Computed values

Q: What does Boltzmann equation in the hybrid HSE06 give for BePt4S5 (I-4m2) (temperature: 300)?
A: The average lattice thermal conductivity at room temperature from the Boltzmann transport equation (HSE06) is 57.90 W m-1 K-1, the lattice thermal conductivity along the least conductive direction at room temperature (BTE, HSE06) is 28.54 W m-1 K-1, the κ_L,max/κ_L,min at room temperature (HSE06, BTE) is 2.54, the mode-averaged relative phonon linewidth ⟨Γ/ω⟩ (HSE06 + BTE, 300 K) is 0.20 % and the wave-like tunneling fraction of κ_L at room temperature from the Boltzmann transport equation with HSE06 is 0.00 %.

Task: estimate the r2SCAN+rVV10 result for the (0001) surface of LiVO3 (R-3).
Answer: surface energy 0.58 J m⁻²

Task: estimate the DFT-r2SCAN result for Co2Ni3Ag7Al4Ge2 (P4/mmm, no. 123).
Answer: density ρ 8.40 g cm⁻³, formation energy with respect to competing phases 65 meV per atom, cohesive energy of the solid 3.88 eV per atom and DOS(E_F) 0.32 per eV per atom

Task: estimate the r2SCAN+rVV10 result for KTiO(NO3)3 (P21).
Answer: compression modulus 19 GPa

Task: estimate the r2SCAN+rVV10 result for MoRuGe (F-43m).
Answer: computed bandgap energy 0.00 eV

Task: estimate the HSE06, of the electrons alone, at long wavelengths result for Sc2(CH2O2N)(OCN)(OH)3F (P1).
Answer: birefringence δ 0.196 and optical index n 1.592

Task: estimate the DFT-r2SCAN result for Cu3PS4 (I-42m, no. 121).
Answer: net magnetic moment μ 0.00 μB/atom

Q: What does Meep, on r2SCAN+rVV10 with the gap of HSE06 give for In3TeS2Cl3 (Cmc21)?
A: The wire-grid polarizer extinction ratio at 193 nm is 35.3 dB and the transmittance of the wire-grid polariser at a wavelength of 193 nm is 26 %.

Task: estimate the DFT-r2SCAN result for the (123) Li2BeSiO4 surface (I-4, no. 82).
Answer: surface energy 1.36 J m⁻²

Task: estimate the r2SCAN+U result for Er3Ni2Sb3O14 (C2).
Answer: volume 11.9 Å3/atom

Task: estimate the r2SCAN+rVV10 result for AgTcO4 (I41/amd, no. 141).
Answer: density ρ 4.97 g cm⁻³, formation energy with respect to competing phases 59 meV per atom and cohesive energy of the solid 4.70 eV per atom

Task: estimate the a learned potential, harmonic, on a structure that the potential relaxed and DFT didn't result for Ba6RhPdBi (P312, no. 149).
Answer: lowest Γ-point optical phonon frequency from a machine-learned potential (negative if imaginary) 15 cm^-1, ω_max(Γ) (MLIP, no LO-TO splitting) 103 cm^-1, phonon ω_min over cell-doubling q (ML potential, < 0 if imaginary) -15 cm^-1, most negative phonon frequency (MLIP, 0 if no imaginary modes) -15 cm^-1 and maximum phonon frequency (machine-learning potential) 106 cm^-1

Task: estimate the r2SCAN+rVV10 result for Mg2PdCuSnSb (R3m, no. 160).
Answer: lowest plasma energy E_p over electric-field directions 6.31 eV, intermediate principal plasma energy normalized to the largest 1, fraction of incident solar radiation absorbed by a flat surface 35 %, T_vis (daylight, 10 nm thick film) 71 %, plasmonic figure of merit −ε′/ε″ at 633 nm 0.88 and optical reflectivity at a wavelength of 633 nm 50 %

Task: estimate the Boltzmann equation in r2SCAN+rVV10 result for ordered Hg0.25Cd0.75Se (P-4m2, no. 115) (temperature: 300).
Answer: mean relative phonon linewidth at room temperature (dispersion-corrected r2SCAN) 5.1 % and ratio of coherence conductivity κ_c to total lattice thermal conductivity κ_L at room temperature (BTE with the r2SCAN functional) 11.29 %

Task: estimate the r2SCAN+rVV10 result for TiCdAl38Sb40 (P-42m, no. 111).
Answer: E_f -0.21 eV per atom

Task: estimate the G₀W₀@r2SCAN result for Ca2TiNbO6 (P21/c, no. 14).
Answer: G0W0 band narrowing at the Fermi level (r2SCAN starting point) 11 %, occupied band width W_occ (G0W0 starting from r²SCAN) 0.51 eV and quasiparticle residue Z_F at the Fermi surface in G₀W₀ starting from r2SCAN 0.56

Task: estimate the r2SCAN, Reuss's bound at 300 K result for Sc2IrO6 (P42/mnm, no. 136).
Answer: bulk modulus in the Reuss approximation at room temperature from the r2SCAN meta-GGA 187.8 GPa

Task: estimate the DFT-r2SCAN result for the (001) PbSc3Te6 surface (C2/m, no. 12).
Answer: surface energy 0.18 J m⁻²

Q: What does DFT-HSE06 give for LaSbO4 (P21/c, no. 14)?
A: The computed bandgap energy is 4.17 eV.

Q: What does r2SCAN+U give for Ta2V4O9 (P-3c1, no. 165)?
A: The compression modulus is 171 GPa.

Q: What does DFT-r2SCAN give for rock-salt ThP?
A: The modulus of rigidity is 58 GPa and the Young's modulus E is 149 GPa.

Task: estimate the r2SCAN+rVV10 result for InGa2S3 (Pnnm, no. 58) (temperature: 300).
Answer: largest principal value of the r2SCAN BTE lattice thermal conductivity tensor at room temperature 14.51 W m-1 K-1, lattice contribution to the thermal conductivity at room temperature (directional average, single isotope per element, r2SCAN + BTE) 7.08 W m-1 K-1, r2SCAN BTE 4ph share of heat-carrying phonon scattering at room temperature 6.0 %, MFP below which phonons contribute 50% of κ_lat at room temperature (r²SCAN, BTE) 65.7 nm, r2SCAN-BTE κ_l ∥ a at room temperature 2.65 W m-1 K-1 and phonon thermal conductivity along b at room temperature from r²SCAN Boltzmann transport calculations 3.78 W m-1 K-1

Q: What does r2SCAN with the gap of G₀W₀@r2SCAN, with independent particles give for LiYTi2O6 (Pmc21, no. 26) (gap: G0W0)?
A: The largest principal refractive index in the long-wavelength limit is 2.15 and the oscillator energy in the single-oscillator model of refractive index dispersion is 8.6 eV.

Q: What does DFT-r2SCAN give for Sr2EuMgSi2O8 (P2/c, no. 13)?
A: The compression modulus is 111 GPa.